According to PBEsol, a (001) superlattice of rock-salt MgO and BeO (2 and 1 cation planes in turn, stress-free) (remark: not checked against measurements; the rock-salt cell is probably only metastable; functionals give different forms of the rock-salt cell) has an energy with respect to 0.667 rock-salt MgO + 0.333 wurtzite BeO of 376.1 meV per formula unit.